BrClPd (space group C2, no. 5) | r2SCAN+rVV10 | volume: 25.0 Å³ per atom